Within HSE06 on r2SCAN geometries, an O atom (neighbours Zn at 1.89 Å (which has 3 O), Zn at 1.89 Å (4 O), In at 2.11 Å (4 O); 4.36 Å from the defect) at an O vacancy holding one H (charge 0; as H on metal; the missing O was bonded to 3 In; nearest metals In at 2.2 Å, In at 2.3 Å, In at 2.4 Å, Zn at 3.2 Å and In at 3.7 Å) in amorphous InGaZnO4 of low density (4.75 g/cm³) (remark: not checked against measurements; a learned potential made the glass; it may ionize in a larger cell; this form is never the stable one in HSE06) is found to have an isotropic component of the ¹⁷O hyperfine tensor of -36.1 MHz, a principal ¹⁷O hyperfine coupling constant of smallest magnitude of -28.9 MHz, a ¹⁷O hyperfine coupling A_yy (intermediate-magnitude principal value) of -29.0 MHz and an oxygen-17 principal hyperfine parameter A of largest magnitude of -50.4 MHz.